Simulation summary

According to r2SCAN, the (11-20) surface of BeZn3S2Se2 (space group R3m) (5.7 Å film) has a surface energy of 0.51 J/m².
According to HSEsol, the (010) surface of Pd5Au4Ag2 (space group P-1) (14.5 Å film) (remark: doubtful: it includes the strain energy of another functional's geometry) has a surface energy of 1.53 J/m².
At the r2SCAN level, the (11-20) surface of RuNi2Cu2 (space group R-3m) (5.1 Å film) (remark: doubtful: it includes the strain energy of another functional's geometry) shows a surface energy of 2.34 J/m².
According to r2SCAN, the (110) surface of IrRhZnSi (space group F-43m) (6.3 Å film) has a surface energy of 1.44 J/m².
At the HSE06 level, the (110) surface of WNi2 (space group Immm) (8.5 Å film) (remark: doubtful: it includes the strain energy of another functional's geometry) shows a surface energy of 2.66 J/m².
According to HSE06, the (100) surface of beta′-TiCu4 (8.7 Å film) (remark: doubtful: it includes the strain energy of another functional's geometry) has a surface energy of 2.17 J/m².
At the PBEsol level, the (11-20) surface of LiCrSe2 (space group R-3m) (11.0 Å film) shows a surface energy of 0.86 J/m².
According to r2SCAN, the (0001) surface of BiAs3 (space group R-3m) (11.0 Å film) has a surface energy of 0.13 J/m².
At the MS-B86bl level, the (110) surface of SrRhAuGa2 (space group P4/nmm) (8.7 Å film) (remark: doubtful: it includes the strain energy of another functional's geometry) shows a surface energy of 1.05 J/m².
According to HSE12s, the (100) surface of LaPtPdAl2 (space group P4/nmm) (6.5 Å film) (remark: doubtful: it includes the strain energy of another functional's geometry) has a surface energy of 1.29 J/m².
At the EAM (force field) level, the (100) surface of WMo8 (space group I4/mmm) (9.4 Å film) shows a surface energy of 2.43 J/m².
At the HSE12 level, the (001) surface of Au2CuSn4 (space group C2/m) (17.6 Å film) (remark: doubtful: it includes the strain energy of another functional's geometry) shows a surface energy of 0.57 J/m².
According to PBEsol, the (100) surface of Pd3Au3Cu2 (space group Immm) (5.9 Å film) has a surface energy of 1.73 J/m².
At the r2SCAN level, the (100) surface of Au3AgIn5 (space group I-4m2) (4.6 Å film) shows a surface energy of 0.63 J/m².
At the MACE-MPA-0 (machine-learned potential) level, the (110) surface of V4CrMn (space group P4/mmm) (4.1 Å film) shows a surface energy of 2.56 J/m².
According to LDA, the (100) surface of Ta4AlSi (space group I422) (9.3 Å film) (remark: doubtful: it includes the strain energy of another functional's geometry) has a surface energy of 3.22 J/m².
At the HSE06 level, the (110) surface of ScAu (space group Pm-3m) (9.5 Å film) (remark: doubtful: it includes the strain energy of another functional's geometry) shows a surface energy of 1.23 J/m².
According to PBEsol, the (11-20) surface of PdNi7 (space group R-3m) (6.3 Å film) has a surface energy of 2.40 J/m².
At the LDA level, the (110) surface of L10 CoNi (space group P4/mmm) (8.6 Å film) (remark: doubtful: it includes the strain energy of another functional's geometry) shows a surface energy of 3.05 J/m².
At the HSE06 level, the (11-20) surface of HfZrNb2N4 (space group P3m1) (6.1 Å film) (remark: doubtful: it includes the strain energy of another functional's geometry) shows a surface energy of 2.53 J/m².
According to PBEsol, the (010) surface of Ta4CN (space group C2/m) (6.2 Å film) has a surface energy of 3.53 J/m².
According to PBEsol, the (11-20) surface of SrMgPt2Si2 (space group P-3m1) (8.5 Å film) has a surface energy of 1.16 J/m².
At the LDA level, the (001) surface of La8Al2Ge (space group C2/m) (6.7 Å film) (remark: doubtful: it includes the strain energy of another functional's geometry) shows a surface energy of 0.93 J/m².
According to r2SCAN, the (100) surface of MgLaPdSi2 (space group I-4m2) (10.4 Å film) has a surface energy of 1.45 J/m².